magnesium molybdenum oxide (Mg$_2$MoO$_4$) [P4$_1$22] / r²SCAN+U / m* of holes parallel to the (001) plane 49 m_e / m*$_h$,∥c 3.5 m_e
Mg2PH [R-3m] / r²SCAN / m* of holes parallel to the (001) plane 0.55 m_e
C2H12F6N6Zr [P-1] / r²SCAN+rVV10 / hole effective mass m$_h$* at 20° from the (100) normal 4.2 m_e / hole mass along an axis tilted 10° from [011] 22 m_e / hole mass along an axis tilted 20° from [01$\bar{1}$] 39 m_e
K$_2$MgSi$_4$O$_{10}$ [P$\bar{1}$] / r²SCAN / effective hole mass along a direction 5 degrees from the crystallographic b axis 7.2 m_e
terbium osmium chloride (Tb$_4$OsCl$_4$) [C2/c] / r²SCAN+rVV10 / m*$_h$,∥c 0.64 m_e / m*$_h$,b 8.5 m_e / hole effective mass along the a axis 8.7 m_e
RaLa2FeS5 [I4/mcm] / r²SCAN / m* of holes parallel to the (001) plane 9.2 m_e / m*$_h$,∥c 1.1 m_e
C$_5$H$_8$N$_2$S [Cmcm] / r²SCAN+rVV10 / m*$_h$,∥c 1.6 m_e / hole effective mass along the a axis 1.6 m_e / m*$_h$,b 4.4 m_e
Ag$_2$MnGeS$_4$ [I$\bar{4}$] / r²SCAN / m* of holes parallel to the (001) plane 2.4 m_e / m*$_h$,∥c 4.9 m_e